{"formula": "MgBe7S5Se3", "sg": "P3m1", "xc": "DFT (PBEsol)", "ΔHf [eV/atom]": -0.99}
{"formula": "In₃NAs₂", "sg": "P3m1", "case": "pressure: 2 GPa", "xc": "SCAN+rVV10", "N(E) within ~0.4 eV of EF [states/eV per atom]": 0.106}
{"formula": "SnVMoS₆", "sg": "P3m1", "case": "pressure: 2 GPa", "xc": "WC", "total magnetic moment per atom [μ_B/atom]": 0.11}
{"formula": "TaMn₄Al₃", "sg": "P4/mmm", "xc": "PET-OMat-S (machine-learned potential)", "ΔHf [eV/atom]": -0.27}